Calculated properties

Pt4 cluster on Rh(111), non-reacted adsorption configuration
functional: RPBE
remark: the same calculation in r2SCAN+rVV10 missed its lab check; a larger cell may hold a lower, longer shape
total energy difference, heaped or upright configuration minus flat-lying configuration: 0.78 eV

In4 cluster on Ir(111), non-reacted adsorption configuration
functional: RPBE
remark: the same calculation in r2SCAN+rVV10 missed its lab check; a larger cell may hold a lower, longer shape
total energy difference, heaped or upright configuration minus flat-lying configuration: 0.72 eV

a 6-atom Mg cluster on bare MgO(100), unreacted with the surface
functional: GGA-PBEsol
remark: the same calculation in r2SCAN+rVV10 missed its lab check; a larger cell may hold a lower, longer shape
total energy difference, heaped or upright configuration minus flat-lying configuration: 0.09 eV

Pd ad-cluster of 5 atoms on a freestanding MoS2 sheet one layer thick, lacking one in 16 of its top S atoms, non-reacted adsorption configuration
functional: r2SCAN+rVV10
remark: this method missed its lab check; the flat form isn't level
total energy difference, heaped or upright configuration minus flat-lying configuration: -0.01 eV

Sb_4 cluster on the clean NiAl(110) surface, non-reacted adsorption configuration
functional: r2SCAN+rVV10
remark: this method missed its lab check
total energy difference, heaped or upright configuration minus flat-lying configuration: 3.03 eV

supported Re4 cluster on low-cristobalite SiO2(101) covered with OSiMe3 at 2.4 groups/nm² and OH at 2.4 groups/nm², non-reacted adsorption configuration
functional: r2SCAN+rVV10
remark: this method missed its lab check; may include a change of the surface itself; an atom lies within the surface; a lower flat form between the capping groups may have been missed; rests on an intact structure that is metastable against reacting with the surface; the flat form may be barely stable, or a saddle; the flat form isn't level
total energy difference, heaped or upright configuration minus flat-lying configuration: -1.09 eV

Fe_3 cluster on TiN(111) with O at 100% of the next-layer N sites, non-reacted adsorption configuration
functional: r2SCAN+rVV10
remark: this method missed its lab check; rests on an intact structure that is metastable against reacting with the surface; an idealized termination
total energy difference, heaped or upright configuration minus flat-lying configuration: 0.22 eV

Zn4 cluster on Ag(111), non-reacted adsorption configuration
functional: RPBE
remark: the same calculation in r2SCAN+rVV10 missed its lab check
total energy difference, heaped or upright configuration minus flat-lying configuration: 0.14 eV